Computed values

GGA-PBEsol run on MgZn2O3 in I-4m2, Al substituting for Mg, under -2.4% of biaxial strain in the (001) plane, 1 in 5 finished: substitutional energy = -0.45 eV
PW91 run on ordered Al0.25In0.75As in P-43m, cubic finished: alloy formation enthalpy from the F-43m parent compounds InAs and AlAs = 11.24 meV/atom
GGA-PBE run on NiCoAs2 in P-3m1, trigonal, (11-20) face, 3.6-Å-thick slab finished: DOS near EF (about ±0.2 eV) = 0.496 states/eV per atom
GGA-PBE run on molybdenum, (001) film, approximately 8 Å thick, with Ta on the outermost Mo sites finished: average distance from each atom to its closest neighbor = 2.704 angstrom, geometric thickness (center to center of the outermost atoms) = 6.208 angstrom, distance from a substituent to the closest unsubstituted atom of the slab = 2.694 angstrom
r²SCAN run on NbBaS3 in P6_3/mmc, hexagonal (remark: doubtful) finished: DOS near EF (about ±0.4 eV) = 0.247 states/eV per atom
GGA-PBE run on ZnPb in Pm-3m, Mg substituting for Zn, 1 in 16 finished: DOS near EF (about ±0.4 eV) = 0.474 states/eV per atom
GGA-PBEsol run on RbFe2As2 in I4/mmm, (101) surface, 7.2 Å film finished: average distance from each atom to its closest neighbor = 2.527 angstrom, geometric slab thickness excluding atomic radii = 6.135 angstrom, minimum nearest-neighbour distance = 2.275 angstrom
r²SCAN run on Ni2La2Mg in P4/mbm, tetragonal, substitutional Zn impurity at the Ni site, 12.5% Zn doping finished: DOS near EF (about ±0.4 eV) = 0.754 states/eV per atom